Ti2Cr2C3N (R-3m), (11-20) surface, 7.3 Å film by SevenNet-l3i5 (machine-learned potential) → surface energy γ 2.35 J/m^2
YNiGeSi (001) surface (Cmcm, no. 63), t_film = 8.0 Å by rMS-RPBEl (remark: doubtful: it includes the strain energy of another functional's geometry) → surface energy γ 1.24 J/m^2